{"formula": "adsorbate-free Ge(100) with buckled Ge-Ge dimers in a p(2×2) arrangement", "case": "surface Ge atom (bonded to H and 3 Ge; 0.4 Å below the adsorbate-free surface's top heavy atom) beside the adsorbed product of the step MeOH → OMe* + H* (MeOH dissociates at a bond to H), θ = 0.78 nm⁻²", "xc": "r²SCAN+rVV10", "remark": "the product may have lower forms", "interatomic distance between bonded Ge and H atoms [Å]": 1.54, "min. Ge-Ge bond distance [Å]": 2.46, "upper end of the Ge–Ge bond-length range [Å]": 2.49}